Simulation summary

We ran r2SCAN on Al7O2F17 in Cc, No. 9 and found that its shear modulus G is 71 GPa and its Young's modulus of elasticity is 139 GPa. We ran r2SCAN+U on the cesium bismuth copper fluoride Cs2BiCu3F11 in Cm, No. 8 and found that its highest magnetic moment on any atom is 0.81 μ_B, its magnetisation μ_0M is 0.00 T and its energetic preference for ferromagnetism over the lowest-lying alternative ordering is -23.9 meV per magnetic atom. When BaSiH6 in R-3m, No. 166 is calculated with r2SCAN, the bulk modulus K is 39 GPa. When the beryllium aluminum oxide Be6Al2O9 in P-31m, No. 162 is calculated with HSE06, the calculated VBM–CBM gap is 8.70 eV. When CsTaS4 in Cc is calculated with HSE06, the ΔE_f is -1.07 eV per atom. When the zinc aluminum oxide Zn2Al2O5 in Pmc21, No. 26 is calculated with r2SCAN, the ΔE_f is -2.54 eV per atom. We ran r2SCAN on the (20-1) surface of Ni3Pd11Sb2 in C2/m and found that its electron work function is 4.59 eV. We ran r2SCAN+rVV10 on the (01-18) facet of indium tin antimonide InSn2Sb in R3m, No. 160 and found that its surface formation energy is 0.68 J/m². When the calcium yttrium oxide Ca2Y2O5 in C2/m, No. 12 is calculated with r2SCAN, the ΔE_f is -3.49 eV per atom. When the chromium ruthenium oxide CrRuO5 in Imm2, No. 44 is calculated with r2SCAN+rVV10, the cell volume per atom is 11.0 A^3/atom. When NaCdAs in P4/nmm is calculated with the relaxation of a second structure type (r2SCAN), the ΔE_g^DFT (initial phase → half-Heusler) is -0.32 eV and the relative change in volume on going to the half-Heusler phase is -0.7 %. We ran r2SCAN on the Cs-Au compound CsAu in P-43n, No. 218 and found that its ΔE_f is -0.35 eV per atom. When AuRuO2 in Cmc21 is calculated with r2SCAN, the highest magnetic moment on any atom is 0.89 μ_B, the magnetisation μ_0M is 0.00 T and the magnitude of the spin polarisation P at the Fermi energy is 0.00 %. We ran r2SCAN+U on the cobalt iron vanadium oxide CoFe3V2O10 in P1, No. 1 and found that its ΔE_f is -1.91 eV per atom. When the iron nickel germanide FeNi2Ge3 in Pnma, No. 62 is calculated with r2SCAN, the highest magnetic moment on any atom is 1.91 μ_B, the magnetisation μ_0M is 0.00 T, the magnitude of the spin polarisation P at the Fermi energy is 0.00 % and the energetic preference for ferromagnetism over the lowest-lying alternative ordering is -62 meV per magnetic atom. When Al7C in P21/c is calculated with r2SCAN, the cell volume per atom is 15.0 A^3/atom. We ran r2SCAN on the Mg-Pt-In compound MgPtIn in P63/mmc, No. 194 and found that its half-Heusler (C1_b) relative energy E_rel is -57 meV/atom. When the lanthanum magnesium nickel nitride LaMgNiN3 in P21/m, No. 11 is calculated with r2SCAN, the mass density is 4.18 g/cc, the formation energy with respect to competing phases is 74 meV/atom, the cohesive energy (E_coh) is 4.82 eV per atom and the density of states at the Fermi energy is 0.25 per eV per atom. We ran r2SCAN on the magnesium gallium oxide Mg2Ga2O5 in C2, No. 5 and found that its magnetic moment per atom is 0.00 μB per atom. We ran r2SCAN on Pd3Si in Pnma and found that its ΔE_f is -0.61 eV per atom. In the lab, it shows a formation enthalpy of -253 kJ/mol (298 K). We ran r2SCAN+U on the manganese iron oxide Mn7Fe16O32 in P-1, No. 2 and found that its cell volume per atom is 11.1 A^3/atom. We ran r2SCAN+U on Li4Mn3V(PO4)4 in Pm and found that its bulk modulus K is 93 GPa. We ran r2SCAN on the (110) facet of Sc-Mn-Co compound Sc2Mn3Co in Cmcm, No. 63 and found that its electron work function is 3.44 eV. When the zirconium manganese ruthenium oxide Zr4MnRuO in F-43m, No. 216 is calculated with r2SCAN, the ΔE_f is -1.05 eV per atom. When Cs2Au2Sn in Fdd2 is calculated with HSEsol, the ΔE_f is -0.34 eV per atom. We ran r2SCAN+rVV10 on Tm2GeTe4 in P1, No. 1 and found that its cell volume per atom is 31.4 A^3/atom. We ran r2SCAN on the (112) facet of nickel titanium nitride NiTi6N7 in I4/mmm, No. 139 and found that its surface formation energy is 1.63 J/m². When the mercury telluride HgTe in Pnnm, No. 58 is calculated with r2SCAN+rVV10, the ΔE_f is -0.15 eV per atom. In the lab, HgTe (F-43m) shows a formation enthalpy of -7.6 kcal/mol (298 K). When WFe4SiB2 in I4/mcm is calculated with r2SCAN, the cell volume per atom is 10.7 A^3/atom. When MgNpRuO6 in P-1 is calculated with r2SCAN, the highest magnetic moment on any atom is 1.03 μ_B and the magnetisation μ_0M is 0.00 T. When the magnesium gallium oxide MgGa2O2 in P21/m, No. 11 is calculated with r2SCAN, the ΔE_f is -1.84 eV per atom. When CrBrCl2 in Cmcm is calculated with r2SCAN, the ΔE_f is -1.35 eV per atom.